{"formula": "HfSrNa₂S₄", "sg": "P2/m", "xc": "r²SCAN shifted to the HSE06 gap", "calculated optical absorption onset relative to Eg [eV]": 0.26, "lowest photon energy with direct absorption coefficient α_dir ≥ 10 μm⁻¹ [eV]": 3.70, "optical absorption coefficient for vertical transitions at a wavelength of 589 nm [per μm]": 0.00, "ideal PCE at 0.5 μm absorber thickness (direct transitions only) [%]": 10.5}